With PET-OMAD-S (machine-learned potential), we obtain for an I-on-Te substitution (ITe) (site 2 of 3) in WMoSeTe3 [P3m1] (1/12 substitution) (remark: doubtful: it includes the strain energy of another functional's geometry) an energy of substitution of 0.71 eV.
Calculations on Sb substituting for Sn in pyrite-type SnO2 [Pa-3] (1 in 8) with DFT-PBEsol (remark: doubtful) yield an energy of substitution of 1.26 eV.
With PBE+D3(BJ), we obtain for a Sb-on-Se substitution (SbSe) (site 1 of 6) in HfZrSnSe6 [P3m1] (1/24 substitution) an energy of substitution of 1.44 eV.
With DFT-PBEsol, we obtain for a Ga-on-Ge substitution (GaGe) (site 2 of 3) in GeSi3 [R3] (1/6 substitution) an energy of substitution of 0.50 eV.
Calculations on a vanadium-on-Nb substitution in TaNbC2 [R-3m] (1/7 substitution) with DFT (r2SCAN) yield an energy of substitution of 0.46 eV.
With DFT-PBE, we obtain for a Pb-on-Al substitution (PbAl) (site 2 of 3) in Al3GaO6 [R3] (1/12 substitution) an energy of substitution of 8.02 eV.
With PBE+D3(BJ), we obtain for an In-on-Mo substitution (InMo) (site 3 of 4) in Mo4S7Se [P3m1] (1/16 substitution) an energy of substitution of 5.34 eV.
With DFT-PBE, we obtain for a Cd-on-Cu substitution (CdCu) in Mg2AgCuSb2 [R3m] (1/4 substitution) an energy of substitution of 0.85 eV.
Calculations on a Nb-on-Mo substitution (NbMo) in WMoS4 [P-6m2] (1-in-4 doping, with +2% equibiaxial strain parallel to (0001)) with PBE+D3(BJ) yield an energy of substitution of -0.68 eV.
Calculations on a Ti-on-Nb substitution (TiNb) in K2TaNbO6 [R3m] (1/4 substitution) with r2SCAN+rVV10 (remark: doubtful: it includes the strain energy of another functional's geometry) yield an energy of substitution of 1.69 eV.
With DFT (r2SCAN), we obtain for a Sb-on-Si substitution (SbSi) (site 1 of 2) in GeSi3O8 [C2] (1/12 substitution) an energy of substitution of 6.85 eV.
With DFT-PBEsol, we obtain for a F-on-O substitution (FO) (next to 1 Ir and 2 Pt) in IrPtO4 [Cmmm] (1/16 substitution) an energy of substitution of 0.33 eV.
Calculations on F substituting for O (next to 3 Mg and 3 Zn) in Mg3ZnO4 [P21/m] (1 in 16) with DFT-PBE yield an energy of substitution of 1.19 eV.
With DFT-PBEsol, we obtain for a Br-on-Se substitution (BrSe) (3-fold site) in Chevrel-phase Mo6InSe8 [R-3] (1/16 substitution) an energy of substitution of -0.22 eV.
With DFT-PBE, we obtain for a P-on-As substitution (PAs) in chalcopyrite ZnGeAs2 (1/16 substitution) (remark: doubtful) an energy of substitution of -0.09 eV.
With rev-vdW-DF2, we obtain for an In-on-Sn substitution (InSn) (site 2 of 2) in PbSn2O3 [P4/nmm] (1/8 substitution) an energy of substitution of 0.59 eV.
Calculations on a Sn-on-Al substitution (SnAl) (5-fold site) in andalusite (Al2SiO5) (1/8 substitution) with DFT (LDA) (remark: doubtful: it includes the strain energy of another functional's geometry) yield an energy of substitution of 6.84 eV.
With DFT (LDA), we obtain for F substituting for O (site 2 of 4) in MgAl2O4 [R3m] (1 in 16) (remark: doubtful: it includes the strain energy of another functional's geometry) an energy of substitution of 2.95 eV.
With MACE-MPA-0 (machine-learned potential), we obtain for Co substituting for Ni in NiTeSe [P3m1] (1 in 9) (remark: doubtful: it includes the strain energy of another functional's geometry) an energy of substitution of -0.03 eV.
With PBE+D3(BJ), we obtain for a Cl-on-S substitution (ClS) (next to 3 W) in NbWS4 [P-6m2] (1/16 substitution) an energy of substitution of 0.83 eV.
With SevenNet-0 (machine-learned potential), we obtain for Pb substituting for Sr in cubic SrTiO3 [Pm-3m] (1 in 7) an energy of substitution of 4.25 eV.
With DFT (LDA), we obtain for a B-on-C substitution (BC) (next to 4 Si) in SiGeC2 [P-4m2] (1/16 substitution) (remark: doubtful: it includes the strain energy of another functional's geometry) an energy of substitution of 1.87 eV.
Calculations on a P-on-Se substitution (PSe) (site 3 of 4) in HfZr2S2Se4 [P3m1] (1/16 substitution) with DFT-PBE (remark: doubtful: it includes the strain energy of another functional's geometry) yield an energy of substitution of 2.15 eV.
With DFT-PBEsol, we obtain for a P-on-Si substitution (PSi) (site 5 of 5) in SnSi5C6 [P3m1] (1/15 substitution) (remark: doubtful: it includes the strain energy of another functional's geometry) an energy of substitution of 2.01 eV.
Calculations on Sb substituting for Sn (next to 1 Ge and 3 Si) in Sn2Ge5Si [P3m1] (1 in 8) with DFT-PBE (remark: doubtful) yield an energy of substitution of 0.33 eV.
Calculations on a Ge-on-Al substitution (GeAl) (site 1 of 2) in Li9Al4 [P-1] (1/8 substitution) with DFT-PBE (remark: doubtful: it includes the strain energy of another functional's geometry) yield an energy of substitution of -0.61 eV.
Calculations on a Ta-on-Nb substitution (TaNb) in TiNbCN [P4/mmm] (1/8 substitution) with DFT-PBEsol yield an energy of substitution of -0.11 eV.
Calculations on a P-on-S substitution (PS) in sphalerite (ZnS) (1/16 substitution) with DFT-PBE (remark: doubtful) yield an energy of substitution of 2.32 eV.
Calculations on a Nb-on-Os substitution (NbOs) in OsSb2 [Pnnm] (1/8 substitution) with DFT (r2SCAN) yield an energy of substitution of 0.68 eV.
With DFT (r2SCAN), we obtain for a Ge-on-Si substitution (GeSi) in willemite-II Si3N4 [I-43d] (1/12 substitution) (remark: doubtful) an energy of substitution of 2.54 eV.
With r2SCAN+D3(BJ), we obtain for Cl substituting for Se in ZrTiS3Se [P3m1] (1 in 4) an energy of substitution of -0.87 eV.
Calculations on In substituting for Ge (site 2 of 2) in HfZrGe2O8 [C2] (1 in 4) with PET-OMat-S+D3(BJ) (machine-learned potential) yield an energy of substitution of 2.70 eV.